* Mg3RhCu2 (P4/mmm): r2SCAN meta-GGA mean density of states in a window of roughly ±0.2 eV centred on EF 0.314 states/eV per atom, orientationally averaged unscreened plasma frequency 6.471 eV, unscreened plasma energy in the basal plane 6.251 eV, intraband plasma energy for polarisation parallel to the c axis 6.888 eV, ⟨ρλ⟩ (orientational average) 10.81 10⁻¹⁶ Ω m², resistivity–mean free path product in the basal plane 11.32 10⁻¹⁶ Ω m²
* IrSn2 (Fm-3m): r2SCAN meta-GGA mean density of states in a window of roughly ±0.2 eV centred on EF 0.402 states/eV per atom, mean Fermi speed 8.115 10⁵ m/s
* PtAu3 (Pm-3m), in the PtPd3 lattice: GGA-PBEsol mean density of states in a window of roughly ±0.2 eV centred on EF 0.419 states/eV per atom, mean Fermi speed 7.837 10⁵ m/s, orientationally averaged unscreened plasma frequency 7.624 eV, ⟨ρλ⟩ (orientational average) 8.087 10⁻¹⁶ Ω m²
* SnTe3 (P4/mmm): HSE06 hybrid DFT (remark: doubtful) mean density of states in a window of roughly ±0.2 eV centred on EF 0.373 states/eV per atom, mean Fermi speed 10.40 10⁵ m/s
* Co2In2Ge (P-3m1): rMS-RPBEl mean density of states in a window of roughly ±0.2 eV centred on EF 0.732 states/eV per atom
* AuCd-type MoPt, [010]–[001] shear strain: +1.2%: PBEsol+SOC mean density of states in a window of roughly ±0.2 eV centred on EF 0.773 states/eV per atom, mean Fermi speed 3.457 10⁵ m/s
* Rh3CuGa2 (P-3m1): DFT-LDA mean density of states in a window of roughly ±0.2 eV centred on EF 0.510 states/eV per atom
* Ti2Si (P4/nmm): WC mean density of states in a window of roughly ±0.2 eV centred on EF 0.918 states/eV per atom
* RePd8 (I4/mmm): AM05 mean density of states in a window of roughly ±0.2 eV centred on EF 1.091 states/eV per atom
* ZrMoSe3Te (P3m1), +3% shear strain between [1-100] and [0001]: rVV10 mean density of states in a window of roughly ±0.2 eV centred on EF 0.381 states/eV per atom, strain energy per atom 0.515 meV atom⁻¹, shearing stress 0.226 GPa
* MgPt5 (Cmmm): BLYP mean density of states in a window of roughly ±0.2 eV centred on EF 0.823 states/eV per atom
* LaIrAl3 (I4mm): N12 mean density of states in a window of roughly ±0.2 eV centred on EF 0.620 states/eV per atom
* HfZr4 (I4/m): HSE06 hybrid DFT mean density of states in a window of roughly ±0.2 eV centred on EF 1.119 states/eV per atom
* ScCu4Ga (Cmmm), in the YCu4Ga lattice: r2SCAN meta-GGA mean density of states in a window of roughly ±0.2 eV centred on EF 0.502 states/eV per atom, orientationally averaged unscreened plasma frequency 6.004 eV, ⟨ρλ⟩ (orientational average) 9.261 10⁻¹⁶ Ω m²
* ZrNbRuC (P-6m2): GGA-PBEsol mean density of states in a window of roughly ±0.2 eV centred on EF 0.607 states/eV per atom, Hill-averaged shear modulus GH 84.77 GPa, isotropic Young's modulus in the Voigt–Reuss–Hill (VRH) scheme 225.6 GPa, elastic stiffness constant C11 360.5 GPa, elastic stiffness constant C12 137.5 GPa, elastic stiffness constant C13 150.4 GPa
* Cd2B (P-3m1): HSE06 hybrid DFT mean density of states in a window of roughly ±0.2 eV centred on EF 0.203 states/eV per atom